Computed values

MnCo3Ga2 (P-3m1), (0001) surface, ending in Ga over Co and Ga by DFT (r2SCAN) => WF 4.94 eV
Ag2CdSiSe2S2 (C2), F on S's site, in the growth that favours it most by r2SCAN with HSE06 band edges => E_form (EF at midgap) 1.15 eV
cubic Al1 Ga3 Sb4 (210) surface (P-43m), terminated by a half-occupied layer of Ga over 2 Sb, from the bulk band edges by hybrid DFT (HSE06) => VBM depth below vacuum 4.72 eV
trigonal Fe3 Nb1 O14 Si2 Sr3 (P321), neutral Si vacancy defect, Si-rich chemical potentials by r2SCAN+U => change in total magnetic moment 0.0 μB